An O atom (bonded to 3 In; 3.58 Å from the defect) at an O vacancy holding one H (charge -1; as H on metal; the missing O was bonded to 2 In and 2 Zn; nearest metals Zn at 1.9 Å, In at 2.1 Å, Zn at 2.4 Å, In at 2.5 Å and Zn at 2.9 Å) in In-Zn-O in the amorphous phase (In:Zn at. ratio 1:2) was studied in r2SCAN (remark: not checked against measurements; a learned potential made the glass; it may ionize in a larger cell; metals trap two of the electrons, and in HSE06 such forms are almost never as stable as charge +1; includes a lasting rearrangement of the glass; without the cell's charged background, about 0.2 eV higher per unit of positive charge; with the core hole its sign may differ), where its O 1s XPS binding energy shift (initial-state approximation) referenced to the mean of all O sites in the defect-free film equals -0.46 eV and its defect-induced initial-state shift in the O 1s binding energy of the same atom equals 0.01 eV.
the surface reaction Rh(CH2CHCH2)3_ads → Rh(CH2CHCH2)2(CH2CHCH)_ads + H_ads on Rh(111) with 12.7 × 10¹⁴ cm⁻² of preadsorbed H (lateral cell area: 1.57 nm²) was studied in optB88-vdW//rev-vdW-DF2 (remark: the same calculation in rev-vdW-DF2 missed its lab check on clean surfaces' barriers; the clean surface was searched harder than the layer; it binds differently on the clean surface), where its ΔΔE_TS (covered − clean, each vs. gas phase) equals 0.03 eV.
Within r2SCAN, BP (F-43m) with Ge on 1.56% of the B sites (6.7×10²⁰ cm⁻³) (periodic array of neutral dopants, at the undoped r2SCAN lattice) (remark: not checked against measurements) is found to have a mean normal strain (εxx + εyy + εzz)/3 on freeing the cell of 0.301 %, a dopant-induced linear strain normalized to dopant density of 4.50 Å3 and a theoretical band gap change due to dopant-induced lattice strain alone of 0.012 eV.
An O atom (bonded to 2 In and 1 Ga; 3.01 Å from the defect) at interstitial H (charge +1; as a hydroxyl; nearest metals Ga at 2.4 Å, Ga at 2.6 Å, In at 2.6 Å, Zn at 2.8 Å and In at 3.3 Å) in amorphous phase of In-Ga-Zn-O with 1:4:1 cation stoichiometry was studied in r2SCAN (remark: such values missed their lab check; a learned potential made the glass; includes a lasting rearrangement of the glass), where its ¹⁷O C_Q equals 5.95 MHz and its quadrupolar asymmetry equals 0.12.
Within HSE06, Ru at an interstitial site in 4H-SiC (4H polytype, charge -1, spin 1/2, about C1 symmetry, nucleus: C with 3 Si at 1.76 to 1.95 Å and 1 Ru at 2.00 Å, 2.0 Å from the atom with the most spin) is found to have a ¹³C hyperfine tensor eigenvalue with the smallest absolute value of 5.60 MHz, a ¹³C hyperfine principal value A2 (intermediate in magnitude) of 5.78 MHz, a ¹³C hyperfine tensor eigenvalue with the largest absolute value of 88.5 MHz and a core spin-polarisation contribution to the ¹³C Fermi contact term of -31.9 MHz.
Within r2SCAN+rVV10, Ru(EtCp)2 adsorbed on hydroxylated monoclinic HfO2(-111), with 2.3 terminal OH, 2.3 bridging OH and 2.3 H2O per nm² (not dissociated, surface concentration 0.76E14 cm-2) is found to have a net charge of the adsorbed species by Bader partitioning of 0.02 e and a ΔE_vac on adsorption of -0.26 eV.
Within r2SCAN+rVV10, the removal of one surface atom as ZrCl4(g) on rearranged form of bare monoclinic ZrO2(001), after adsorbing 8.4 HCl per nm² (1.07 nm² cell) (remark: not checked against measurements; a rebuilt layer, which a real surface needn't reach; an upper bound) is found to have a removal energy of the most easily removed site found, with surface species providing any ligands of 2.16 eV.
Within binary-encounter-Bethe (BEB) theory on Hartree-Fock orbitals with an ωB97M-V threshold, gaseous BeF2 (name: beryllium difluoride) (remark: this method missed its lab check; its ionization threshold is unsure) is found to have a peak value of the total electron ionisation cross-section Q_ion of 3.48 Å².
Within r2SCAN, the Ni-O pair (Ni on Ru's site and interstitial O) in Ru (P63/mmc) (96-site supercell, 3.11 Å apart, sharing 2 host neighbours, O beside 4 Ru) (remark: not checked against measurements) is found to have an E_bind (> 0 attractive, < 0 repulsive) of 0.074 eV.
Within TASK, H_i near the a-ZrO2/a-Al2O3 interface (1.4 Å inside a-Al2O3 from interface 2, coordinated by 1 O (q = +1) or 1 Zr (q = -1)) (remark: one site in one model; includes a wider rearrangement of the stack; the H stays a proton, with its electrons on the stack's own atoms; its depth differs with its charge; the same calculation in HSE06 missed its lab check) is found to have an effective correlation energy U_eff at charge state 0 of -1.71 eV.
Within r2SCAN, heavily doped BP (F-43m) with 1.56% substitution of P by O ([O] = 6.7×10²⁰ cm⁻³) (neutral impurities periodically arranged on sites of 3m symmetry, undoped crystal's r2SCAN cell dimensions, no spin-orbit interaction) (remark: not checked against measurements) is found to have a theoretical EC − EV of the undoped host of 1.412 eV.
Within LC-ωPBE-D3(BJ)/SMD//B3LYP-D4, the aqueous cleavage of the Si-H bond of SiH(SiH3)2-H (a cluster model of silicon) by F⁻ (6 further explicit waters, etchant at 1 mol/L, associative path) (remark: this method missed its lab check; the change with temperature is unreliable) is found to have a base-10 logarithm of the per-bond Eyring rate in s⁻¹ at 80 °C and an etchant concentration of 1 mol L⁻¹ of -4.9.
the aqueous cleavage of the Si-O bond of Si(OH)3-OSO2OH (a cluster model of SiO2 in sulfuric acid) by HO2⁻ (keeping its O-O bond) (3 further explicit waters, etchant at 1 mol/L, an alternative to the lowest path found, associative path) was studied in LC-ωPBE-D3(BJ)/SMD//B3LYP-D4 (remark: this method missed its lab check), where its activation free energy at 25 °C (largest rise from the reactants or any earlier minimum) equals 46.3 kJ/mol.
Within LAK on r2SCAN geometries, a Ga atom (bonded to 4 O at 1.82 to 1.86 Å) in In-Ga-O in the amorphous phase (In:Ga at. ratio 1:1) (pristine structure from quench run 8) (remark: such values missed their lab check; a learned potential made the glass) is found to have a ⁷¹Ga quadrupole coupling constant (C_Q) of 16.4 MHz.
Within r2SCAN+rVV10, the reaction GeH2* → GeH* + H* (decomposition of an adsorbed fragment; the group's H moves to a surface Ge atom that is bonded to its site) bridging neighbouring atoms of two dimers in one row (Ge and Ge) on otherwise clean Ge(001)-(2×1) surface (lateral cell area of 2.56 nm²) (remark: not checked against measurements; the surface rearranged as it relaxed) is found to have a reaction energy to the product, at the best site found of -0.74 eV.
A Hf substitutional on Ga complexed with a Zn substitutional on Ga in beta-Ga2O3 (charge +1, spin 1/2, on the Ga site with 4 O at a mean 1.84 Å and the Ga site with 6 O at a mean 2.00 Å, about C1 symmetry, nucleus: Ga with 6 O at 1.92 to 2.06 Å, 2.02 Å from the atom with the most spin) was studied in PBEsol on HSE06 geometries (remark: the sign means little, as η is near 1), where its ⁶⁹Ga quadrupole coupling constant equals 9.68 MHz.